In8CuAu [C222], -1.5% (001) biaxial strain / GGA-PBEsol / volume: 22.9 Å^3/atom
HfPdAl [F-43m] / r²SCAN / lowest Γ-point phonon frequency excluding acoustic modes (imaginary reported as negative): 165.3 cm^-1